First-principles data

F on O's site in amorphous InGaZnO4, at an O site originally bonded to Ga at 1.91 Å, In at 2.14 Å, In at 2.26 Å, In at 2.33 Å | HSE06 (relaxed in HSE06) (remark: a learned potential made the glass; not checked against measurements; one site in one model) | (-/+) level's depth below the conduction band minimum -1.10 eV
Al at the Σ13 (320)[001] symmetric tilt grain boundary in fcc Cu, one solute atom per 0.69 nm² | r2SCAN meta-GGA (remark: not checked against measurements) | FS segregation energy with the solute in its most stable site on either fracture surface, substitutional site in bulk Cu as zero (negative = bound) -0.07 eV
gas-phase reaction GaF3 + H2O → GaF2(OH) + HF | ωB97M(2)//PBE0-D3(BJ) (remark: not checked against measurements; the saddle lies below the separated products; the reactants first form a complex; the barrier from the reactants' complex may be much higher) | apparent enthalpy barrier of the single step at 298 K, relative to infinitely separated reactants -31.2 kJ mol⁻¹
lone Cu ad-atom on Ru(0001), no chemical reaction with the support | RPBE (remark: the same calculation in r2SCAN+rVV10 missed its lab check) | binding energy relative to the free atom (positive = bound) 2.79 eV
clean TiN(100) versus amorphous SiO2 with a surface OH density of 4.1 per nm², initial uptake of tricarbonyl(trimethylenemethane)ruthenium after the inhibitor acetylacetone (enol) (100 Pa; a layer with a one-molecule gap in each cell wherever it stays), precursor partial pressure 10 Pa | transition-state theory on rev-vdW-DF2//r2SCAN+rVV10 (no better than guessing on published processes) (remark: this method missed its lab check on sticking probabilities; first steps on ideal surfaces, not a film's selectivity; one patch of a glass that a learned potential made; the reference surface relaxed to a lower form; the slab has a lower form; this approach missed its lab check on selectivity; uptake on TiN(100) may be too low) | log₁₀ of the uptake-rate ratio of TiN(100) to SiO2 at 150 °C -26.2
bcc Mo(110)/O (45.2 at./nm²)/fcc Cu(111) stack, bottom layer named first, 11:14 surface-cell coincidence, residual strain ≤ 1.7%, close-packed rows at 4° to those of the preceding crystal | LDA + Landauer transport (remark: the same calculation in r2SCAN missed its lab check on sharp joins of pure metals; an idealized interface; its magnetic state is unsure; a lower structure may exist) | specific resistance (resistance × area) 10.7 fΩ m² | mean reflection coefficient for electrons arriving from the bottom Mo layer 92.9 % | average electron reflection coefficient, incident from the top Cu 92.3 % | Landauer conductance divided by cross-sectional area 0.08625 ×10¹⁵ S/m²
an isolated pair of neutral Cl and Ti atoms, lowest electronic state found, spin-unrestricted | scalar-relativistic MP2 (remark: unlike r2SCAN's) | number of spin-up minus spin-down electrons with the atoms 1 Å apart 1 | number of spin-up minus spin-down electrons with the atoms 1.1 Å apart 3 | number of spin-up minus spin-down electrons with the atoms 1.8 Å apart 1
the gas-phase dissociative electron attachment e⁻ + 1,4-C6H4(NH2)2 → C6H6N⁻ (SMILES Nc1cc[c]cc1) + NH2, parent molecule: 1,4-diaminobenzene | B2GP-PLYP-D3(BJ)//ωB97X-D3(BJ) (remark: not checked against measurements) | thermodynamic threshold energy at 0 K 3.41 eV